Simulation summary

[SCAN+rVV10] CsRb₂CoO₄ (space group I4̄m2) (remark: doubtful): mean electron effective mass = 2.70 m_e